* 4H-SiC (P63mc, No. 186), interstitial As atom, 4H, q = 0, 1 unpaired electron, 1×10²⁰ cm⁻³, averaged over crystal directions: HSE06 (partly with r²SCAN force constants) + T-matrix and Boltzmann transport (remark: the same calculation in r2SCAN missed its lab check; leaves out scattering by the defect's spin or reorientation; from a small supercell, whose images affect the defect strongly) lattice thermal conductivity (LTC) at T = 200 K 227 W m⁻¹ K⁻¹, lattice thermal conductivity (LTC) at T = 400 K 111 W m⁻¹ K⁻¹, lattice thermal conductivity (LTC) at T = 600 K 78.4 W m⁻¹ K⁻¹